First-principles data

Mg2Zn3O5 [Imm2] (-4.5% biaxial strain in the (001) plane) was studied in rigid-ion Morse (force field), where its V/N equals 11.5 A^3/atom.
Within vdW-DF-cx, C46H54Si2 [P-1, No. 2] is found to have a computed direct band gap of 1.257 eV.